Computed values

compound & symmetry & functional & result \\
\hline
CuMnScSe3 & P21/m & r²SCAN & hole mass (along b) 0.31 m_e; hole mass (at 4° from c) 14 m_e \\
RbHgGaF6 & P312 & r²SCAN & hole mass (in the ab plane) 17 m_e \\
Tl4ScBr7 & C2/m & r²SCAN+rVV10 & hole mass (along b) 0.87 m_e; hole mass (at 24° from the normal to the ab plane) 1.2 m_e; hole mass (at 6° from [10−1]) 2.5 m_e \\
CdZnO2 & P3m1 & r²SCAN & hole mass (in the ab plane) 1.0 m_e; hole mass (along c) 2.7 m_e \\
C17H13BrN4O2 & P-1 & r²SCAN+rVV10 & hole mass (at 10° from b) 4.9 m_e; hole mass (at 13° from c) 8.0 m_e \\
C14H4N4O2S2 & P21/c & r²SCAN+rVV10 & hole mass (along a) 2.0 m_e; hole mass (normal to the ab plane) 7.5 m_e; hole mass (along b) 9.3 m_e \\
CuTaS3 & P21/m & r²SCAN+rVV10 & hole mass (along b) 0.72 m_e; hole mass (normal to the bc plane) 1.1 m_e; hole mass (along c) 2.0 m_e \\
K3Tl2InO6 & C2/m & r²SCAN & hole mass (at 4° from a) 2.0 m_e; hole mass (along b) 2.7 m_e; hole mass (at 4° from the normal to the ab plane) 7.5 m_e \\
Rb2SrCaF6 & P21/c & r²SCAN & hole mass (at 2° from the normal to the ab plane) 16 m_e; hole mass (along b) 18 m_e; hole mass (at 2° from a) 19 m_e \\
Rb2Gd4Cu4S9 & C2/m & r²SCAN & hole mass (along b) 0.95 m_e; hole mass (along a) 1.6 m_e; hole mass (normal to the ab plane) 4.2 m_e \\
Sn2O(C4O4)·H2O & C2/m & r²SCAN+rVV10 & hole mass (at 10° from the normal to the bc plane) 2.3 m_e; hole mass (across that direction) 0.63 m_e \\
Na3YNp2S6 & C2/m & r²SCAN & hole mass (along b) 0.92 m_e; hole mass (along a) 0.96 m_e; hole mass (normal to the ab plane) 25 m_e \\
manganese tetrafluoroborate (Mn(BF4)2) & Pnma & r²SCAN+U & hole mass (along b) 5.5 m_e \\
SrMg2MnSe4 & Cmcm & r²SCAN & hole mass (along c) 0.55 m_e; hole mass (along a) 3.1 m_e; hole mass (along b) 4.3 m_e \\
AgCoS2 & P63/mmc & r²SCAN & hole mass (in the ab plane) 3.5 m_e; hole mass (along c) 1.2 m_e \\
NaLiRuCl6 & P-31c & r²SCAN & hole mass (in the ab plane) 12 m_e; hole mass (along c) 11 m_e \\
Cs3CrBr6 & P21/c & r²SCAN+U+rVV10 & hole mass (along b) 5.5 m_e; hole mass (at 2° from a) 8.2 m_e \\
Rb2MnNp2S6 & C2/m & r²SCAN+rVV10 & hole mass (along b) 19 m_e; hole mass (along a) 30 m_e \\
CdZnGeSe4 & I-4 & r²SCAN+rVV10 & hole mass (in the ab plane) 0.60 m_e; hole mass (along c) 0.95 m_e \\
dizinc titanate (Zn2TiO4) & C2/m & r²SCAN & hole mass (at 17° from the normal to the ab plane) 1.2 m_e; hole mass (along b) 1.7 m_e; hole mass (at 17° from a) 2.9 m_e \\
C22H34O4 & P-1 & r²SCAN+rVV10 & hole mass (at 15° from the normal to the ac plane) 3.1 m_e; hole mass (at 28° from [11−1]) 9.2 m_e; hole mass (at 18° from c) 28 m_e \\
TlRuCl6 & C2/c & r²SCAN+rVV10 & hole mass (at 9° from [10−1]) 0.62 m_e; hole mass (along b) 0.68 m_e; hole mass (at 4° from [101]) 1.1 m_e \\
NaMg3(HAsO4)2(AsO4) & C2/c & r²SCAN & hole mass (at 9° from a) 2.3 m_e; hole mass (along b) 15 m_e; hole mass (at 9° from the normal to the ab plane) 16 m_e \\
BaGd2Cl8 & C2/m & r²SCAN+rVV10 & hole mass (at 17° from [10−1]) 1.3 m_e; hole mass (along b) 6.4 m_e; hole mass (at 9° from [101]) 9.9 m_e \\